DFT results

Formula & Symmetry & Case & Functional & ΔE$_{f}$ [eV/atom] & measured \\
\hline
cobalt monoboride & Cmcm & spin polarization neglected & DFT-r2SCAN & -0.27 & - \\
dizirconium silicide & I4/mcm & - & DFT-r2SCAN & -0.83 & formation enthalpy -210 kJ/mol (298 K) \\
Sr24Sb8Po(BO2)(BO3)7 & Amm2 & - & DFT-r2SCAN & -2.45 & - \\
Hf-Mo-Tl compound Hf$_{2}$MoTl & P4/mmm & - & DFT-PBEsol & -0.12 & - \\
caesium tetrabromocadmate & Pnma & - & DFT-r2SCAN & -1.65 & - \\
F48 Fe1 Na8 Ni8 Tl7 & P312 & - & DFT-HSE06 & -2.34 & - \\
Mo$_{3}$Mn$_{3}$B$_{8}$ (molybdenum manganese boride) & Pmm2 & - & DFT-r2SCAN & -0.37 & - \\
Mn3Ga2O8 & C2/m & - & r2SCAN+U & -2.02 & - \\
Th-Mg-Pd compound ThMg$_{2}$Pd$_{5}$ & I4/mmm & - & DFT-r2SCAN & -0.81 & - \\
Mn-Pd-Sn compound Mn$_{3}$Pd$_{5}$Sn$_{2}$ & R$\bar{3}$m & - & DFT-r2SCAN & -0.52 & - \\
alpha-ThSi2-type LaSi2 & I41/amd & - & DFT-r2SCAN & -0.70 & formation enthalpy -183 kJ/mol (298 K) \\
Ti3NbP3 & Pm-3m & - & DFT-r2SCAN & -0.72 & - \\
Zr-V-Al compound ZrVAl & Amm2 & - & DFT-r2SCAN & -0.33 & - \\
Ho$_{4}$Zr$_{3}$O$_{12}$ (holmium zirconium oxide) & P$\bar{1}$ & - & DFT-r2SCAN & -3.88 & - \\
In3VO6 & Ia-3 & - & DFT-HSE06 & -1.89 & - \\
Ti$_{18}$Pt$_{42}$F (titanium platinum fluoride) & C2/m & spin polarization neglected & DFT-r2SCAN & -0.92 & - \\
Hg$_{7}$In$_{32}$MoSe$_{24}$ (mercury indium molybdenum selenide) & P1 & - & r2SCAN+rVV10 & -0.38 & - \\
NaTbSi2O6 & P-1 & - & DFT-HSE06 & -3.04 & - \\
Cd$_{3}$BeTe$_{4}$ (cadmium beryllium telluride) & P$\bar{4}$3m & - & r2SCAN+rVV10 & -0.47 & - \\
La-Co-Al compound La$_{23}$CoAl$_{72}$ & P$\bar{6}$m2 & spin polarization neglected & DFT-r2SCAN & -0.42 & - \\
Ca16SnGe15O48 & P-1 & - & r2SCANh & -2.48 & - \\
strontium digermanide & Pnma & - & r2SCAN+rVV10 & -0.57 & - \\
LaLu$_{6}$In$_{5}$O$_{18}$ (lanthanum lutetium indium oxide) & Cm & - & r2SCANh & -2.95 & - \\
Zr-Fe-Ga compound Zr$_{6}$FeGa$_{2}$ & P$\bar{6}$2m & - & DFT-r2SCAN & -0.35 & - \\